DFT results

Task: estimate the PBEsol + dilute-defect thermodynamics result for pentamolybdenum trisilicide (#140) (Si excess of 0.2 at.%) (remark: the same calculation in r2SCAN missed its lab check on diffusion in compounds).
Answer: effective diffusion activation energy, Mo vacancy mechanism, c direction, 300 °C, including vacancy formation and migration 2.69 eV, effective diffusion activation energy, Si vacancy mechanism, c direction, 300 °C, including vacancy formation and migration 3.46 eV, effective activation energy for diffusion along c via the Mo antisite-vacancy pair at 300 °C (formation + migration) 8.97 eV, effective activation energy for diffusion along c via the Si antisite-vacancy pair at 300 °C (formation + migration) 3.22 eV, c-axis effective activation energy for diffusion mediated by Mo interstitials at 300 °C, E_f + Em 7.54 eV and c-axis effective activation energy for diffusion mediated by Si interstitials at 300 °C, E_f + Em 4.09 eV